1. Ru2MgCaO6 in No. 149: HSEsol (remark: not the ground state; doubtful) mean atomic volume 12 A^3/atom
2. BiScS2 in No. 15: PET-OMAD-S (machine-learned potential) E_f -1.3 eV per atom
3. Ni6MnFe5 in Cm: DFT (PBEsol) volumetric mass density 8.734 g/cc, average nearest-neighbor distance 2.452 Å, unit-cell parameter a 8.632 Å, b lattice parameter 4.966 Å, lattice parameter c 7.445 Å, conventional unit-cell parameter β 125.2 °
4. Rh6CuAl5 in Cmmm, (010) surface, 18.8 Å film: HSE06 hybrid DFT calculated energy band gap 0.0 eV
5. InPd3 in No. 221, rhenium atom occupying a palladium lattice site, 1 in 24: r2SCAN meta-GGA density of states N(E) averaged over approximately E_F ± 0.4 eV 0.636 states/eV per atom
6. SnNi2Pu2 in No. 127: HISS (remark: not the ground state) calculated energy band gap 0.0 eV
7. Sn3Mn2O8 in No. 12, nitrogen atom occupying an oxygen lattice site (next to 3 Sn), 1 in 16: r2SCAN+rVV10 (remark: doubtful: it includes the strain energy of another functional's geometry) ΔE_sub 3.9 eV
8. B20 nickel monosilicide in No. 198, cadmium atom occupying a silicon lattice site, 1 in 16: r2SCAN+SOC density of states N(E) averaged over approximately E_F ± 0.4 eV 0.301 states/eV per atom